Computed values

We ran r²SCAN+rVV10 on monoclinic P21/c ZrO$_{2}$ with 6.25% cation-site Al doping and 1.56% of O sites vacant for charge compensation (epitaxially strained to the (001) plane of the polar phase at 0% biaxial strain, in its own lowest-energy orientation, single Zr$_{30}$Al$_{2}$O$_{63}$ SQS) and found that its Z*(Al), mean is 3.34 e, its Z*(Zr), mean is 5.24 e and its Z*(O), mean is -2.60 e. We ran r²SCAN+rVV10 on wurtzite AlN with B on 8.33% of the cation sites ((0001) film at -3% biaxial strain, one quasi-random Al44B4N48 cell) and found that its mean Z*$_{⊥}$(Al), perpendicular to c is 2.53 e, its mean Born effective charge of aluminum parallel to the c axis is 2.66 e, its mean Z*$_{⊥}$(B), perpendicular to c is 2.29 e, its mean Born effective charge of boron parallel to the c axis is 2.42 e, its mean Z*$_{⊥}$(N), perpendicular to c is -2.51 e and its mean Born effective charge of nitrogen parallel to the c axis is -2.64 e. When 6.25 cat.% Al-doped HfO$_{2}$ in the m-phase (P21/c) with 1.56% of its O sites vacant for charge balance and the dopants progressively filling adjoining cation layers perpendicular to the b direction of the ferroelectric cell (σ = 0, Hf$_{30}$Al$_{2}$O$_{63}$ supercell) is calculated with r²SCAN+rVV10, the Z*(Al), mean is 3.40 e, the Z*(Hf), mean is 5.07 e and the Z*(O), mean is -2.52 e. When wurtzite Al$_{0.75}$Sc$_{0.25}$N doped with 8.33% Y on the cation sites (film orientation (0001), -1% biaxial strain, Al$_{32}$Sc$_{12}$Y$_{4}$N$_{48}$ simulation cell, one quasi-random structure) is calculated with r²SCAN+rVV10, the mean Z*$_{⊥}$(Al), perpendicular to c is 2.62 e, the mean Born effective charge of aluminum parallel to the c axis is 2.72 e, the mean Z*$_{⊥}$(Y), perpendicular to c is 3.22 e, the mean Born effective charge of yttrium parallel to the c axis is 3.32 e, the mean Z*$_{⊥}$(Sc), perpendicular to c is 3.03 e and the mean Born effective charge of scandium parallel to the c axis is 3.26 e. We ran r²SCAN+rVV10 on cation-deficient wurtzite Al$_{0.75}$Sc$_{0.25}$N with 2.08% of cation sites vacant to compensate Hf on 6.25% of cation sites (film orientation (0001), -2% biaxial strain, Al$_{32}$Sc$_{12}$Hf$_{3}$N$_{48}$ simulation cell, one quasi-random structure) and found that its mean Z*$_{⊥}$(Al), perpendicular to c is 2.63 e, its mean Born effective charge of aluminum parallel to the c axis is 2.73 e, its mean Z*$_{⊥}$(Sc), perpendicular to c is 3.03 e, its mean Born effective charge of scandium parallel to the c axis is 3.30 e, its mean Z*$_{⊥}$(Hf), perpendicular to c is 3.66 e and its mean Born effective charge of hafnium parallel to the c axis is 4.51 e. We ran r²SCAN+rVV10 on wz-AlN:Zn,Zr with 16.7% Zn and 16.7% Zr as percentages of all cation sites (film orientation (0001), -1% biaxial strain, Al$_{32}$Zn$_{8}$Zr$_{8}$N$_{48}$ simulation cell, one quasi-random structure) and found that its mean Z*$_{⊥}$(Al), perpendicular to c is 2.64 e, its mean Born effective charge of aluminum parallel to the c axis is 2.75 e, its mean Z*$_{⊥}$(Zn), perpendicular to c is 1.81 e, its mean Born effective charge of zinc parallel to the c axis is 1.95 e, its mean Z*$_{⊥}$(Zr), perpendicular to c is 3.95 e and its mean Born effective charge of zirconium parallel to the c axis is 4.26 e. We ran r²SCAN+rVV10 on wurtzite AlN with In on 33.3% of the cation sites (stress-free, one quasi-random Al32In16N48 cell) and found that its mean Z*$_{⊥}$(Al), perpendicular to c is 2.58 e, its mean Born effective charge of aluminum parallel to the c axis is 2.70 e, its mean Z*$_{⊥}$(In), perpendicular to c is 2.70 e, its mean Born effective charge of indium parallel to the c axis is 2.89 e, its mean Z*$_{⊥}$(N), perpendicular to c is -2.62 e and its mean Born effective charge of nitrogen parallel to the c axis is -2.77 e. We ran r²SCAN+rVV10 on wurtzite AlN with Zn on 8.33% of the cation sites and Ti on 8.33% of the cation sites ((0001) film at -2% biaxial strain, one quasi-random Al40Zn4Ti4N48 cell) and found that its mean Z*$_{⊥}$(Al), perpendicular to c is 2.59 e, its mean Born effective charge of aluminum parallel to the c axis is 2.73 e, its mean Z*$_{⊥}$(Zn), perpendicular to c is 1.71 e, its mean Born effective charge of zinc parallel to the c axis is 2.03 e, its mean Z*$_{⊥}$(Ti), perpendicular to c is 3.41 e and its mean Born effective charge of titanium parallel to the c axis is 4.00 e. When Al/V co-doped tetragonal ZrO$_{2}$ (P42/nmc) with 6.25% Al and 6.25% V on the cation sites (0 GPa, Zr$_{28}$Al$_{2}$V$_{2}$O$_{64}$ quasirandom supercell, single configuration) is calculated with r²SCAN+rVV10 (remark: the tetragonal cell is distorted, and is tetragonal only on average), the Z*(Al), mean is 3.24 e, the Z*(Zr), mean is 5.41 e, the Z*(V), mean is 4.73 e and the Z*(O), mean is -2.62 e. When wurtzite Al$_{0.75}$Sc$_{0.25}$N doped with 16.7% Ga on the cation sites (film orientation (0001), +1% biaxial strain, Al$_{28}$Sc$_{12}$Ga$_{8}$N$_{48}$ simulation cell, one quasi-random structure) is calculated with r²SCAN+rVV10, the mean Z*$_{⊥}$(Al), perpendicular to c is 2.62 e, the mean Born effective charge of aluminum parallel to the c axis is 2.73 e, the mean Z*$_{⊥}$(Ga), perpendicular to c is 2.67 e, the mean Born effective charge of gallium parallel to the c axis is 2.80 e, the mean Z*$_{⊥}$(Sc), perpendicular to c is 2.98 e and the mean Born effective charge of scandium parallel to the c axis is 3.30 e. When wurtzite AlN with Sc on 16.7% of the cation sites ((0001) film at +1% biaxial strain, one quasi-random Al40Sc8N48 cell) is calculated with r²SCAN+rVV10, the mean Z*$_{⊥}$(Al), perpendicular to c is 2.58 e, the mean Born effective charge of aluminum parallel to the c axis is 2.74 e, the mean Z*$_{⊥}$(Sc), perpendicular to c is 2.95 e, the mean Born effective charge of scandium parallel to the c axis is 3.26 e, the mean Z*$_{⊥}$(N), perpendicular to c is -2.64 e and the mean Born effective charge of nitrogen parallel to the c axis is -2.82 e. We ran r²SCAN+rVV10 on wurtzite Al$_{0.67}$Sc$_{0.33}$N with Zn on 6.25% of the cation sites and compensating vacancies on 2.08% of the N sites (0 GPa, Al$_{29}$Sc$_{16}$Zn$_{3}$N$_{47}$ quasirandom supercell, single configuration) and found that its mean Z*$_{⊥}$(Al), perpendicular to c is 2.63 e, its mean Born effective charge of aluminum parallel to the c axis is 2.76 e, its mean Z*$_{⊥}$(Sc), perpendicular to c is 3.00 e, its mean Born effective charge of scandium parallel to the c axis is 3.27 e, its mean Z*$_{⊥}$(Zn), perpendicular to c is 1.71 e and its mean Born effective charge of zinc parallel to the c axis is 1.60 e. When wurtzite AlN doped with 33.3% La on the cation sites (film orientation (0001), -3% biaxial strain, Al$_{32}$La$_{16}$N$_{48}$ simulation cell, one quasi-random structure) is calculated with r²SCAN+rVV10, the mean Z*$_{⊥}$(Al), perpendicular to c is 2.63 e, the mean Born effective charge of aluminum parallel to the c axis is 2.78 e, the mean Z*$_{⊥}$(La), perpendicular to c is 3.88 e, the mean Born effective charge of lanthanum parallel to the c axis is 4.00 e, the mean Z*$_{⊥}$(N), perpendicular to c is -3.04 e and the mean Born effective charge of nitrogen parallel to the c axis is -3.19 e. We ran r²SCAN+rVV10 on wurtzite AlN carrying Ca on the cation sublattice at 4.17% site occupancy and O on the anion sublattice at 4.17% site occupancy (0 GPa, Al$_{46}$Ca$_{2}$N$_{46}$O$_{2}$ quasirandom supercell, single configuration) and found that its mean Z*$_{⊥}$(Al), perpendicular to c is 2.53 e, its mean Born effective charge of aluminum parallel to the c axis is 2.69 e, its mean Z*$_{⊥}$(Ca), perpendicular to c is 2.24 e, its mean Born effective charge of calcium parallel to the c axis is 2.37 e, its mean Z*$_{⊥}$(N), perpendicular to c is -2.54 e and its mean Born effective charge of nitrogen parallel to the c axis is -2.68 e. When wurtzite AlN with Dy on 25% of the cation sites (stress-free, one quasi-random Al36Dy12N48 cell) is calculated with r²SCAN+rVV10, the mean Z*$_{⊥}$(Al), perpendicular to c is 2.62 e, the mean Born effective charge of aluminum parallel to the c axis is 2.71 e, the mean Z*$_{⊥}$(Dy), perpendicular to c is 3.11 e, the mean Born effective charge of dysprosium parallel to the c axis is 3.35 e, the mean Z*$_{⊥}$(N), perpendicular to c is -2.74 e and the mean Born effective charge of nitrogen parallel to the c axis is -2.87 e. When Al/Ta co-doped tetragonal HfO$_{2}$ (P42/nmc) with 12.5% Al and 12.5% Ta on the cation sites (0 GPa, Hf$_{24}$Al$_{4}$Ta$_{4}$O$_{64}$ quasirandom supercell, single configuration) is calculated with r²SCAN+rVV10 (remark: the tetragonal cell is distorted, and is tetragonal only on average), the Z*(Al), mean is 3.29 e, the Z*(Hf), mean is 5.12 e, the Z*(Ta), mean is 6.09 e and the Z*(O), mean is -2.51 e.